First-principles data

Crystal, Space group, Theory, Result
cubic Cs3P6N11, #213, r2SCAN, volume 15.2 Å^3/atom
hexagonal La2Pd2AsP, #187, r2SCAN, average La Bader charge 1.66 e; average Pd Bader charge -0.63 e; average As Bader charge -0.97 e; average P Bader charge -1.10 e
Ba4SI4, C2/m, r²SCAN+rVV10, "lightness (L*) 25; CIE a* 6; CIELAB b* (+ yellow, − blue) -9; C* 11"
tetragonal VNiIr2, #123, r2SCAN, Fermi-level DOS including spin-orbit effects 0.92 per eV per atom; cohesive energy with SOC 5.90 eV per atom
Ta3NiAl2N, Fd-3m, r2SCAN, principal component of the electric field gradient at the nitrogen site -0.16 ×10²¹ V/m²; EFG asymmetry parameter η at the N site 0.00; magnitude of e²qQ/h at the N site 0.077 MHz; highest-frequency N NQR line 0.058 MHz
monoclinic SrLaNiRuO6, #7, r²SCAN+U, volume 12.2 Å^3/atom
orthorhombic MgInSn2, #63, r2SCAN, "lightness (L*) 90; CIE a* 0.00; CIELAB b* (+ yellow, − blue) -2; C* 2"
RuIr4Ga5, P4/mmm, r2SCAN, "ħω_p (intraband, unscreened) 4.94 eV; smallest principal Drude plasma energy ħω_p 4.58 eV; lowest plasmon energy 20.11 eV; solar absorptance of an opaque sample 46 %; daylight transmittance of a 10 nm film 30 %; bandwidth of hyperbolic dispersion 0.00 eV"
trigonal TlYGeCl6, #149, r²SCAN+rVV10, elastic stiffness C11 36.5 GPa; elastic stiffness C12 27.8 GPa; elastic stiffness C13 14.7 GPa; elastic stiffness C33 16.7 GPa; elastic stiffness C44 8.3 GPa; elastic stiffness C15 3.9 GPa
K4CrPu3S8, R-3m, HSE06, calculated bandgap energy 1.45 eV
CsPtTeO6, P312, r2SCAN, shortest Te–O bond length 1.95 Å; shortest Pt–O bond length 1.98 Å; shortest Cs–O bond length 3.06 Å
tetragonal Sc5AgAu4, #123, r2SCAN, "ħω_p 5.27 eV; RMS Fermi velocity 5.88 ×10⁵ m/s; ρ·λ 10.7 ×10⁻¹⁶ Ω m²; ωp,min 4.63 eV; maximum plasma frequency 5.57 eV; best-axis ρλ 9.68 ×10⁻¹⁶ Ω m²"